crystal	system	theory	remark	E_seg relative to a substitutional site in bulk Rh (negative if bound) [eV]
grain-boundary S in fcc Rh, S11 (113)[1-10] symmetric tilt boundary	solute replacing Rh at 1.6 Å from the GB plane, coverage of 1 atom per 0.84 nm²	DFT-r2SCAN	this method missed its lab check	-0.23